First-principles data

With PET-OMAD-S (machine-learned potential), we obtain for Ta4NbC5 in R-3m, No. 166 a G_Hill of 151.7 GPa, an isotropic Young's modulus in the Voigt–Reuss–Hill (VRH) scheme of 389.3 GPa, an elastic stiffness c11 of 493.6 GPa, an elastic stiffness c12 of 179.5 GPa, an elastic stiffness c13 of 228.2 GPa and an elastic stiffness c33 of 438.1 GPa. Calculations on MoGeSi in Cmcm, No. 63 with SevenNet-0 (machine-learned potential) yield a G_Hill of 43.61 GPa and an isotropic Young's modulus in the Voigt–Reuss–Hill (VRH) scheme of 120.1 GPa. With DFT-LDA, we obtain for BSb in F-43m a G_Hill of 93.35 GPa, an isotropic Young's modulus in the Voigt–Reuss–Hill (VRH) scheme of 218.0 GPa, an elastic stiffness c11 of 204.5 GPa, an elastic stiffness c12 of 61.82 GPa, an elastic stiffness c44 of 111.8 GPa and a ν_VRH of 0.168. With PET-OMat-S (machine-learned potential), we obtain for Ti2Pt2GeSi in R3m a G_Hill of 62.74 GPa, an isotropic Young's modulus in the Voigt–Reuss–Hill (VRH) scheme of 166.3 GPa, an elastic stiffness c11 of 254.3 GPa, an elastic stiffness c12 of 117.7 GPa, an elastic stiffness c13 of 103.6 GPa and an elastic stiffness c33 of 266.9 GPa. Calculations on Pt2GeSi in Pmn2_1, No. 31 with SevenNet-0 (machine-learned potential) yield a G_Hill of 17.87 GPa and an isotropic Young's modulus in the Voigt–Reuss–Hill (VRH) scheme of 51.37 GPa. Calculations on CsSc3Au2Te6 in C2/m, No. 12 with PET-OMat-S (machine-learned potential) yield a G_Hill of 15.10 GPa, an isotropic Young's modulus in the Voigt–Reuss–Hill (VRH) scheme of 39.01 GPa, a ν_VRH of 0.292, a polycrystalline longitudinal sound velocity of 2.871 km/s, a polycrystalline shear wave velocity of 1.556 km/s and a Debye temperature derived from elastic moduli of 163.4 K. Calculations on Ga3AlInAsSb4 in Cm with PET-OMat-S (machine-learned potential) yield a G_Hill of 26.31 GPa, an isotropic Young's modulus in the Voigt–Reuss–Hill (VRH) scheme of 66.06 GPa, a highest Γ-point phonon frequency of the simulation cell of 303.1 cm-1, a ΔE_mix vs. Cm Ga3Al2AsSb4 and Cm Ga3In2AsSb4 of 1.120 meV per atom, a ν_VRH of 0.255 and an empirical-model Hv of 3.973 GPa. Calculations on Zn4Te3Se in Amm2 with PET-OMAD-S (machine-learned potential) yield a G_Hill of 23.41 GPa, an isotropic Young's modulus in the Voigt–Reuss–Hill (VRH) scheme of 60.97 GPa, a highest Γ-point phonon frequency of the simulation cell of 198.5 cm-1, a ν_VRH of 0.302, a polycrystalline longitudinal sound velocity of 3.823 km/s and a polycrystalline shear wave velocity of 2.036 km/s.